Computed values

We ran r2SCAN on RhRu (P-6m2) and found that its hyperbolic bandwidth is 0.00 eV and its interband ε_2 averaged over 800–2500 nm is 87.
We ran r2SCAN on Ca2Pt3Si4Ti (P-4m2) and found that its hyperbolic bandwidth is 0.00 eV and its interband ε_2 averaged over 800–2500 nm is 30.
When As3La8PS4 (R-3m) is calculated with r2SCAN+rVV10, the hyperbolic bandwidth is 0.00 eV and the interband ε_2 averaged over 800–2500 nm is 0.90.
We ran r2SCAN on Ca2Pd3P4 (I4/mmm) and found that its hyperbolic bandwidth is 0.00 eV and its interband ε_2 averaged over 800–2500 nm is 28.
We ran r2SCAN on Ba3Cu11 (Immm) and found that its hyperbolic bandwidth is 0.00 eV and its interband ε_2 averaged over 800–2500 nm is 35.
We ran r2SCAN on Al2Cu5Ni (P4/mmm) and found that its hyperbolic bandwidth is 0.00 eV and its interband ε_2 averaged over 800–2500 nm is 23.
When La3Sn12Y (P4/mmm) is calculated with r2SCAN, the hyperbolic bandwidth is 0.00 eV and the interband ε_2 averaged over 800–2500 nm is 43.
We ran r2SCAN on Ga8Pd3Y3 (C2/m) and found that its hyperbolic bandwidth is 0.00 eV and its interband ε_2 averaged over 800–2500 nm is 43.
When NiAs-type NbS is calculated with r2SCAN, the hyperbolic bandwidth is 0.00 eV and the interband ε_2 averaged over 800–2500 nm is 34.
When La2CuZn7 (P-4m2) is calculated with r2SCAN, the hyperbolic bandwidth is 0.00 eV and the interband ε_2 averaged over 800–2500 nm is 44.
We ran r2SCAN on NiRhZn4 (C2/m) and found that its hyperbolic bandwidth is 0.00 eV and its interband ε_2 averaged over 800–2500 nm is 27.
When GeLaOZn (P4/nmm) is calculated with r2SCAN, the hyperbolic bandwidth is 0.71 eV and the interband ε_2 averaged over 800–2500 nm is 5.6.
When Ag5SiTe6 (C2/m) is calculated with r2SCAN+rVV10, the hyperbolic bandwidth is 0.00 eV and the interband ε_2 averaged over 800–2500 nm is 40.
When CaNiZn (Imma) is calculated with r2SCAN, the hyperbolic bandwidth is 0.00 eV and the interband ε_2 averaged over 800–2500 nm is 33.
We ran r2SCAN on Ca5Ni4 (C2/m) and found that its hyperbolic bandwidth is 0.00 eV and its interband ε_2 averaged over 800–2500 nm is 27.
When Au6Ge2Sr (C2/m) is calculated with r2SCAN, the hyperbolic bandwidth is 0.00 eV and the interband ε_2 averaged over 800–2500 nm is 38.
When Rh3SnSr2 (R-3m) is calculated with r2SCAN, the hyperbolic bandwidth is 0.00 eV and the interband ε_2 averaged over 800–2500 nm is 35.
When MgRuSb (P4/nmm) is calculated with r2SCAN, the hyperbolic bandwidth is 0.00 eV and the interband ε_2 averaged over 800–2500 nm is 8.8.
We ran r2SCAN on TbTc2 (P63/mmc) and found that its hyperbolic bandwidth is 0.00 eV and its interband ε_2 averaged over 800–2500 nm is 69.
When ZnInGa2 (P4/mmm) is calculated with r2SCAN, the hyperbolic bandwidth is 0.00 eV and the interband ε_2 averaged over 800–2500 nm is 90.
We ran r2SCAN on Sr4AgZn (P4/mmm) and found that its hyperbolic bandwidth is 0.00 eV and its interband ε_2 averaged over 800–2500 nm is 21.
We ran r2SCAN on Ga2MgPt3 (P6/mmm) and found that its hyperbolic bandwidth is 0.00 eV and its interband ε_2 averaged over 800–2500 nm is 27.
We ran r2SCAN on Ni2ZnGe (P4/mmm) and found that its hyperbolic bandwidth is 0.00 eV and its interband ε_2 averaged over 800–2500 nm is 14.
We ran r2SCAN on AuCa2Ge (P4/mmm) and found that its hyperbolic bandwidth is 0.00 eV and its interband ε_2 averaged over 800–2500 nm is 37.
We ran r2SCAN on NiAs-type PtSn (P6_3/mmc) and found that its hyperbolic bandwidth is 0.37 eV and its interband ε_2 averaged over 800–2500 nm is 14.
When Cu4GaSi3Sr2 (P-4m2) is calculated with r2SCAN, the hyperbolic bandwidth is 0.00 eV and the interband ε_2 averaged over 800–2500 nm is 24.
We ran r2SCAN on La2Pt3Ge (Pmm2) and found that its hyperbolic bandwidth is 0.00 eV and its interband ε_2 averaged over 800–2500 nm is 39.
When Mo2Pt (C2/m) is calculated with r2SCAN, the hyperbolic bandwidth is 0.00 eV and the interband ε_2 averaged over 800–2500 nm is 65.
When Ca2Ag3Zn5 (P-4m2) is calculated with r2SCAN, the hyperbolic bandwidth is 0.00 eV and the interband ε_2 averaged over 800–2500 nm is 52.
We ran r2SCAN on AgCuGa (P4/nmm) and found that its hyperbolic bandwidth is 0.00 eV and its interband ε_2 averaged over 800–2500 nm is 19.
When Co2CrNZn (P4/mmm) is calculated with r2SCAN, the hyperbolic bandwidth is 0.00 eV and the interband ε_2 averaged over 800–2500 nm is 31.
We ran r2SCAN on In4Pd5Ti (P4/mmm) and found that its hyperbolic bandwidth is 0.00 eV and its interband ε_2 averaged over 800–2500 nm is 41.